Calculated properties

When an O vacancy in a stack of amorphous HfO2 between TiN(001) electrodes (2.0 Å from the electrode's outer plane at interface 1, at a site bonded to 2 Hf + 1 Ti, 8.6×10¹³ per cm²) is calculated with PBEsol (remark: one site in one model; not checked against measurements), the formation energy at the electrode's Fermi level (against O2 molecules) is 5.64 eV, the scavenging energy to move this site's O into the electrode (negative if favourable) (between the electrode's inner atoms) is 7.19 eV, the scavenging energy to move this site's O into the electrode (negative if favourable) (in a vacancy of N that the electrode already has) is 1.32 eV and the energy to move this site's O to the nearer interface (negative if favourable) is 1.88 eV.